Simulation summary

r2SCAN+rVV10 gives the band of the rock of CH3 bonded to C (mixed with the C-C stretch of CH3 bonded to C; the 3rd highest in wavenumber of 3 such; 2 modes per cell) at the reacting site after the step O-AlMe(OiPr)* + H2O → O-Al(OH)(OiPr)* + CH4 (earlier: AlMe2(OiPr) monomer binds at O-H and loses Me as CH4) on amorphous InGaZnO4 with 6.9 OH per nm² (1.2 nm² cell) (remark: such values missed their lab check in r2SCAN+rVV10; one small patch, and a learned potential made the glass; the product may have lower forms) an intensity-weighted band center in the harmonic approximation of 938 cm⁻¹ and a harmonic frequency with H replaced by D of 717 cm⁻¹.
PBEsol predicts that the band of the C-C stretch of CH3 bonded to C (mixed with the N-C stretch of CH2 bonded to C and N; rock of CH3 bonded to C; the lower in wavenumber of 2 such; one mode per cell) at the reacting site before the step O-Hf(NEtMe)(OH)2* + H2O → O-Hf(OH)3* + HNEtMe (earlier: Hf(NEtMe)4 binds at O-H and loses NEtMe as HNEtMe, then H2O replaces the grafted group's NEtMe with OH, releasing HNEtMe (twice)) on hydroxylated α-cristobalite SiO₂(101) (single silanols, 4.9 OH/nm²) (lateral cell size 1.6 nm²) (remark: such values missed their lab check in r2SCAN+rVV10) has a ν̃_harm of 886 cm⁻¹.
r2SCAN+rVV10 predicts that the band of the antisymmetric Si-N stretch of NH bonded to two Si (one mode per cell) at the reacting site after the step N-H* + Hf(NMe2)4 → N-Hf(NMe2)3* + HNMe2 on β-Si₃N₄(0001) functionalized with NH₂ at 6.0/nm² and NH at 6.0/nm² (lateral cell size 1.5 nm²) (remark: such values missed their lab check in r2SCAN+rVV10; the product may have lower forms) has a ν̃_harm of 929 cm⁻¹.
r2SCAN+rVV10 gives the band of the C-C stretch of CH bonded to two C and Pt (the 2nd highest in wavenumber of 3 such; one mode per cell) at the reacting site after the step Pt(MeCp)Me3 → C9H15Pt* + H* (Pt(MeCp)Me3 dissociates at a C-H bond of the ring's methyl) on bare Ir(111) surface (lateral cell size 1.0 nm²) (remark: such values missed their lab check in r2SCAN+rVV10; the product may have lower forms) a ν̃_harm of 1392 cm⁻¹.
r2SCAN+rVV10 gives the band of the bend of CH bonded to two C and Hf (the 2nd highest in wavenumber of 6 such; 2 modes per cell) at the reacting site after the step O-H* + HfCp2Cl2 → O-Hf(C5H5)2Cl* + HCl on hydroxyl-terminated monoclinic HfO₂(1̄11) with 2.3 terminal and 2.3 bridged OH per nm² (lateral cell size 1.3 nm²) (remark: such values missed their lab check in r2SCAN+rVV10; the product may have lower forms) an intensity-weighted band center in the harmonic approximation of 1291 cm⁻¹ and a harmonic frequency with H replaced by D of 1012 cm⁻¹.
r2SCAN+rVV10 gives the band of the symmetric C-H stretch of CH2 bonded to C and three Mo (one mode per cell) at the reacting site before the step Et* → CH2=CH2* + H* (earlier: Et is adsorbed alone) on bare Mo(110) surface (lateral cell size 1.1 nm²) (remark: such values missed their lab check in r2SCAN+rVV10) a ν̃_harm of 2660 cm⁻¹ and a harmonic frequency with H replaced by D of 1934 cm⁻¹.
PBEsol predicts that the band of the O-H stretch of OH bonded to three Al (one mode per cell) at the reacting site after the step O-H* + HfCl4 → O-HfCl3* + HCl on hydroxylated α-Al2O3(1-102), with 4.1 terminal OH and 4.1 bridging OH per nm² (1.2 nm² cell) (remark: such values missed their lab check in r2SCAN+rVV10; the product may have lower forms) has a ν̃_harm of 3654 cm⁻¹.
r²SCAN predicts that N on S's site in 2H-WS2 in P63/mmc (2H polytype, at the measured lattice, charge 0, C3v symmetry, local vibrational mode: the 2nd highest of 3, 2-fold degenerate) has a ν_harm of 595 cm⁻¹, a harmonic mode frequency computed with fewer finite displacements for comparison across exchange-correlation functionals of 599 cm⁻¹ and a harmonic wavenumber after ¹⁴N → ¹⁵N isotopic substitution at the defect N atom of 575 cm⁻¹.
r²SCAN gives a Si–N defect pair (Si_Ga–Nᵢ) in wurtzite gallium nitride (charge +1, Cs symmetry, local vibrational mode: the 10th highest of 11, in a phonon gap) (remark: its lab check passed, but had no case like this) a ν_harm of 386 cm⁻¹, a harmonic wavenumber after ¹⁴N → ¹⁵N isotopic substitution at the defect N atom of 386 cm⁻¹ and a harmonic frequency with the defect's ²⁸Si replaced by ³⁰Si of 381 cm⁻¹.
r²SCAN predicts that O on P's site next to P on In's site in zinc-blende InP in F-43m (charge +3, C3v symmetry, local vibrational mode: the highest of 5 found about its light atoms, mainly a stretch of P-O) has a ν_harm of 1079 cm⁻¹, an ω_harm (64-site cell, 1 k-point) of 1078 cm⁻¹ and an ω_harm (¹⁶O→¹⁸O at defect O) of 1040 cm⁻¹.
PBEsol predicts that the band of the Ge-B stretch of BH2 bonded to two Ge (the lower in wavenumber of 2 such; one mode per cell) at the reacting site after the step BH3(g) + H* → BH2* + H2(g) (at a surface Ge atom next to Ge) on H-terminated Si(001)-(2×1) (lateral cell size 2.4 nm²) (remark: the product may have lower forms) has a ν̃_harm of 371 cm⁻¹.
r2SCAN+rVV10 predicts that the band of the rock of CH3 bonded to C (mixed with the wag of CH2 bonded to C and Zn; the 2nd highest in wavenumber of 4 such; 2 modes per cell) at the reacting site after the step ZnEt2 → ZnEt* + Et* on O/Ru(0001) at θ = 1/4 ML, hcp hollow sites, (2×2) (lateral cell size 1.0 nm²) (remark: such values missed their lab check in r2SCAN+rVV10; the product may have lower forms) has an intensity-weighted band center in the harmonic approximation of 1160 cm⁻¹ and a harmonic frequency with H replaced by D of 949 cm⁻¹.
rev-vdW-DF2 predicts that the band of the antisymmetric C-H stretch of CH2 bonded to C and N (the lower in wavenumber of 2 such; one mode per cell) at the reacting site after the step Hf(NEtMe)4 → Hf(NEtMe)3* + NEtMe* on bare Ge(100), with buckled dimers (p(2×2)) (1.3 nm² cell) (remark: the product may have lower forms) has a ν̃_harm of 2864 cm⁻¹.